First-principles data

formula  space group  functional  remark  result  experiment
orthorhombic K₃Hg₁₁  Immm, #71  r2SCAN meta-GGA  -  enthalpy of formation -0.23 eV/atom  -
monoclinic Na₃TbY₂Te₆  C2/m, #12  r²SCAN+rVV10  4f levels left out  E_hull 0.0 meV atom⁻¹; theoretical density 5.21 g/cm^3; spin-orbit-corrected formation energy per atom -1.563 eV/atom  -
Y5SnGe2  I4/mcm  r2SCAN meta-GGA  -  enthalpy of formation -0.88 eV/atom  -
hexagonal CaRh₆Sb₄  P6̄m2, #187  r2SCAN meta-GGA  -  Ca 3d contribution to N(E_F) in states per eV per Ca atom 0.20; Rh 4d contribution to N(E_F) in states per eV per Rh atom 0.61; Sb 5s contribution to N(E_F) in states per eV per Sb atom 0.024; Sb 5p contribution to N(E_F) in states per eV per Sb atom 0.29  -
triclinic C₁₆H₁₆CoN₂O₄  P1̄, #2  r²SCAN+rVV10  -  computed direct band gap 1.25 eV  -
GaAlSeS  P3m1  r²SCAN+rVV10  -  hole effective mass in the ab plane 3.1 mₑ; hole effective mass along the c axis 0.22 mₑ  -
RhPt14Sb  Cmmm  r2SCAN meta-GGA  -  volume per atom 15.7 A^3/atom  -
orthorhombic Tl₂CuCl₃F  Cmmm, #65  r2SCAN meta-GGA  -  volume per atom 23.0 A^3/atom  -
monoclinic Sc₄Bi₂SbAs  P2/m, #10  r²SCAN+rVV10  -  wavelength at the reflectance minimum 630 nm; reflectivity at the dip 41 %  -
Sr2MgRh3As4  P-4m2  r2SCAN meta-GGA  -  unscreened Drude plasma energy 4.00 eV; lowest unscreened intraband plasma energy over electric-field directions 2.27 eV; lowest plasmon energy 15.82 eV; plasmonic FOM (−Re ε/Im ε) at 633 nm 0.69; total solar absorptance of an opaque surface 43 %; VLT (10 nm film) 55 %  -
orthorhombic Tm₃Os  Pnma, #62  r2SCAN meta-GGA  -  unscreened Drude plasma energy 2.09 eV; lowest plasmon energy 13.69 eV; total solar absorptance of an opaque surface 45 %; VLT (10 nm film) 23 %; width of the photon-energy range with hyperbolic dispersion 0.00 eV; average interband ε₂ between 800 and 2500 nm 38  -
K2PbZrTe4  P2/m  r²SCAN shifted to the HSE06 gap with spin–orbit coupling  -  long-wavelength refractive index 3.22; optical dielectric constant 10.3; optical constant n at 589 nm 2.67; long-wavelength birefringence 0.784; optical anisotropy Δn (589 nm) 0.619; photon energy at which the direct absorption coefficient reaches 1 μm⁻¹ 0.93 eV  -
famatinite Cu₃SbS₄  I4̄2m, #121  HSE06 hybrid DFT  -  computed band gap 0.42 eV  band gap = 0.74 eV (famatinite, 298 K)
Ti3Mn5B2  P4/mbm  r2SCAN meta-GGA  -  occupation n_3d per Ti atom 2.9; centre of gravity of the occupied Ti 3d states with respect to the Fermi energy -1.82 eV; occupation n_3d per Mn atom 5.8; centre of gravity of the occupied Mn 3d states with respect to the Fermi energy -2.35 eV; occupation n_2p per B atom 2.8; centre of gravity of the occupied B 2p states with respect to the Fermi energy -3.78 eV  -
cubic BeCr₂Se₄  Fd3̄m, #227  r2SCAN meta-GGA  -  CBM effective mass 1.20 mₑ  -
monoclinic SrCa₂Sn₃Te₆  C2/m, #12  r²SCAN with spin–orbit coupling  -  spin splitting of the valence band 0.00 meV; spin-splitting parameter α of the valence band 0.00 eV Å; conduction band spin-splitting energy 0.00 meV; spin-splitting coefficient α_CB 0.00 eV Å  -